Calculated properties

formula & symmetry & system & functional & remark & result \\
\hline
NaLi2H3 & P-3m1 & +1% uniaxial strain along [11-20] & MACE-MPA-0 (machine-learned potential) & - & volume 10.1 Å3/atom \\
Se3Cl2 & P2_1/c & +2.4% uniaxial strain along [100] & PBE+D3(BJ) & doubtful & average electron effective mass 1.05 m0 \\
layered perovskite potassium tetrafluoromanganate(II) & - & +0.75% uniaxial strain along [110] & SevenNet-l3i5+D3(BJ) (machine-learned potential) & - & energy difference ΔE with respect to the unstrained lattice 0.132 meV atom⁻¹; σ_uniaxial (tensile > 0) 0.331 GPa \\
TaSSe & P-6m2 & - & optB88-vdW & - & DOS near E_F (about ±0.2 eV) 0.805 states/eV per atom \\